Crystal; Symmetry; Theory; Result
Ni2SrP4; I4/mmm, #139; r2SCAN meta-GGA; "interband imaginary permittivity ε″ at 3 eV 9.2; interband imaginary permittivity ε″ at 5 eV 6.9"
Zn5Ag4Sc2; Fmmm, #69; r2SCAN meta-GGA; "interband imaginary permittivity ε″ at 3 eV 9.9; interband imaginary permittivity ε″ at 5 eV 6.1"
Ru2YLaSi4; Pm, #6; r2SCAN meta-GGA; "interband imaginary permittivity ε″ at 3 eV 14; interband imaginary permittivity ε″ at 5 eV 9.2"
IrCo3; Pm-3m, #221; r2SCAN meta-GGA; "interband imaginary permittivity ε″ at 3 eV 18; interband imaginary permittivity ε″ at 5 eV 5.6"
Zn9HfMg2; R-3m, #166; r2SCAN meta-GGA; "interband imaginary permittivity ε″ at 3 eV 25; interband imaginary permittivity ε″ at 5 eV 4.8"
In6LaBa; Pmm2, #25; r2SCAN meta-GGA; "interband imaginary permittivity ε″ at 3 eV 15; interband imaginary permittivity ε″ at 5 eV 4.1"
Ga3IrNi2Hf3; P-62m, #189; r2SCAN meta-GGA; "interband imaginary permittivity ε″ at 0.5 eV 30; interband imaginary permittivity ε″ at 0.75 eV 28; interband imaginary permittivity ε″ at 1 eV 20; interband imaginary permittivity ε″ at 1.25 eV 12; interband imaginary permittivity ε″ at 1.5 eV 19; interband imaginary permittivity ε″ at 2 eV 19"
CuPtY2; Pmc2_1, #26; r2SCAN meta-GGA; "interband imaginary permittivity ε″ at 3 eV 9.9; interband imaginary permittivity ε″ at 5 eV 6.8"